Computed values

We ran HSEsol on a (110)-oriented surface of cubic BN (film 11.5 angstroms in thickness) and found that its theoretical band gap is 3.8 eV. Measurements on bulk BN (cubic, F-43m) find a band gap of 6.2 eV (indirect).